1. orthorhombic ordered Bi$_{2}$SSe$_{0.5}$Te$_{1.5}$ (Imm2): r2SCAN mean density of states in a window of roughly ±0.4 eV centred on E$_{F}$ 0.404 states/eV per atom
2. CuIn2Te4 (P-42m): PBEsol mean density of states in a window of roughly ±0.4 eV centred on E$_{F}$ 0.604 states/eV per atom
3. Ru9Zn7Sb8 (Fm-3m): HISS mean density of states in a window of roughly ±0.4 eV centred on E$_{F}$ 0.300 states/eV per atom
4. Sr2InAuN2 (P4mm, tetragonal): HSE06 mean density of states in a window of roughly ±0.4 eV centred on E$_{F}$ 0.450 states/eV per atom
5. trigonal Au$_{4}$Ag$_{5}$InSn$_{2}$ (P3m1), Ag$_{In}^{×}$, cell size N$_{atoms}$ = 48: r²SCAN+rVV10 mean density of states in a window of roughly ±0.4 eV centred on E$_{F}$ 0.296 states/eV per atom
6. trigonal Ti$_{2}$V$_{5}$W$_{5}$ (P3m1), W$_{Ti}^{×}$ (14-fold site), cell size N$_{atoms}$ = 36: LDA mean density of states in a window of roughly ±0.4 eV centred on E$_{F}$ 1.135 states/eV per atom
7. ZrTaMo2S8 (Pmm2): GFN1-xTB (tight binding) (remark: doubtful: it relaxed to a cell whose proportions differ from the given one's by over 8%) mean density of states in a window of roughly ±0.4 eV centred on E$_{F}$ 0.604 states/eV per atom
8. Sc9HfAl2 (P4/mmm): PBEsol mean density of states in a window of roughly ±0.4 eV centred on E$_{F}$ 1.275 states/eV per atom
9. monoclinic ordered Sn$_{0.5}$Ge$_{0.5}$ (Cm), Si$_{Ge}$ (site 4 of 4), 1/16 substitution: SOGGA mean density of states in a window of roughly ±0.4 eV centred on E$_{F}$ 0.160 states/eV per atom
10. tetragonal Sc$_{5}$RhPd$_{4}$ (P4/mmm): BEEF-vdW mean density of states in a window of roughly ±0.4 eV centred on E$_{F}$ 0.727 states/eV per atom
11. Ti$_{2}$AlC MAX phase (P6$_{3}$/mmc), Hf$_{Ti}$, 1/16 substitution: PBEsol mean density of states in a window of roughly ±0.4 eV centred on E$_{F}$ 0.386 states/eV per atom
12. tetragonal PuOF (P4/nmm): r2SCAN (remark: doubtful) mean density of states in a window of roughly ±0.4 eV centred on E$_{F}$ 1.032 states/eV per atom, spin polarisation of the electronic states near the Fermi level 100 %
13. A15 Ta$_{3}$Sn, Mg$_{Sn}$, 1/8 substitution: HSE06 mean density of states in a window of roughly ±0.4 eV centred on E$_{F}$ 0.859 states/eV per atom
14. orthorhombic Ca$_{2}$MgAu$_{3}$Al$_{4}$ (C222), Ge$_{Al}$ (site 3 of 3), 1/12 substitution: r²SCAN+D3(BJ)-ATM mean density of states in a window of roughly ±0.4 eV centred on E$_{F}$ 0.461 states/eV per atom
15. orthorhombic V$_{2}$W$_{2}$CN$_{3}$ (Fmm2), P$_{N}$ (next to 4 V and 2 W), 1/9 substitution: LDA mean density of states in a window of roughly ±0.4 eV centred on E$_{F}$ 0.289 states/eV per atom
16. trigonal ordered Sn$_{0.8}$Ge$_{0.2}$Se$_{2}$ (P$\bar{3}$m1), Vac$_{Se}^{×}$ (site 5 of 5), cell size N$_{atoms}$ = 45: rVV10 mean density of states in a window of roughly ±0.4 eV centred on E$_{F}$ 0.284 states/eV per atom